Compound, Symmetry, Functional, Bulk modulus B0 [GPa]
CoNi2Zn, "I4/mmm, #139", PBEsol, 199